Computed values

wurtzite GaN (P63mc), B on Ga's site next to Mn on Ga's site, charge +1, spin 3/2, about C1 symmetry, nucleus: Ga with 4 N at 1.93 to 2.00 Å, 3.25 Å from the atom with the most spin by hybrid DFT (HSE06) → ⁶⁹Ga quadrupolar coupling constant C_Q 16.6 MHz, η 0.27, ∫(ρ↑ − ρ↓) dV over the atom's Voronoi cell 0.009 electrons, l = 0 projected spin population in the atom's PAW sphere 0.004 electrons, l = 1 component of the spin population in the atom's PAW sphere 0.007 electrons, d-orbital spin population in the atom's PAW sphere -0.001 electrons